Computed values

According to r2SCAN+rVV10, triclinic C13H14F2N6O2 (P-1, No. 2) has an energy above the hull (EAH) of 290 meV/atom, a cohesive energy of the solid of 4.81 eV/atom and a volumetric mass density of 1.56 g/cm³.